We ran MACE-MPA-0 (machine-learned potential) on NbNiGe in Pnma and found that its average volume per atom is 14.5 A^3/atom. When Ag2B2SSe3 in C2 is calculated with HSE06, the average volume per atom is 18.2 A^3/atom. We ran HSE06 on BaZrN2 in P4/nmm and found that its average volume per atom is 18.1 A^3/atom. We ran HSEsol on In2Se in P21/m and found that its average volume per atom is 25.7 A^3/atom. When BaGa2Al4 in Cmmm is calculated with PBEsol, the average volume per atom is 20.6 A^3/atom. When BaAg4As2 in P42/mnm is calculated with r²SCAN, the average volume per atom is 21.5 A^3/atom. When zinc-blende MgSe in F-43m is calculated with r²SCAN+D3(BJ)-ATM, the average volume per atom is 26.0 A^3/atom. We ran r²SCAN on CdMg3Zn2O6 in Cm and found that its average volume per atom is 12.5 A^3/atom. We ran r²SCAN on BaSr3Mg2S4Br4 in Amm2 and found that its average volume per atom is 27.7 A^3/atom. When Zr8Rh in I4/mmm is calculated with PET-OMat-S (machine-learned potential), the average volume per atom is 21.6 A^3/atom. We ran PET-MAD-S 1.6 (machine-learned potential) on Zr2Sn in Pnma and found that its average volume per atom is 22.4 A^3/atom. We ran PBEsol on Ca4MgTe5 in Immm and found that its average volume per atom is 30.2 A^3/atom. When HfTaSi in I4/mmm is calculated with r²SCAN, the average volume per atom is 17.7 A^3/atom. We ran PET-OMat-S (machine-learned potential) on V2PdAuNi8 in P-4m2 and found that its average volume per atom is 12.1 A^3/atom. We ran HSE06 on K2Rh2Se3S in Cm and found that its average volume per atom is 22.2 A^3/atom. We ran PBEsol on TiVO3 in P21/m and found that its average volume per atom is 10.0 A^3/atom. We ran PET-MAD-S 1.6 (machine-learned potential) on Ti2NbAl9 in Immm and found that its average volume per atom is 15.7 A^3/atom. We ran PBEsol on Y2RuF2 in I4/mmm and found that its average volume per atom is 15.8 A^3/atom. When SrCa2Zn9 in R-3m is calculated with HSE06, the average volume per atom is 19.9 A^3/atom. When Cu3AgO4 in Fmmm is calculated with HSE06, the average volume per atom is 11.9 A^3/atom. When W2MoCo3 in Pmm2 is calculated with PBEsol, the average volume per atom is 12.8 A^3/atom. When Na3CaTa4N8 in R-3m is calculated with r²SCAN, the average volume per atom is 11.9 A^3/atom. When CsRbOsO4 in I-4 is calculated with r²SCAN, the average volume per atom is 26.9 A^3/atom. We ran PBEsol on YPt2Al in P63/mmc and found that its average volume per atom is 18.2 A^3/atom.